DFT results

r²SCAN run on hexagonal GaN, Zn_Ga-Vac_N associate, net spin 0 μB at charge +2 and 1 μB at charge +1 (remark: one charge is never the lowest (negative U); from an extrapolated curve; such barriers missed their lab check, and real ones can be far lower) finished: classical capture barrier from the configuration-coordinate curves (electron capture at charge +2) = 0.32 eV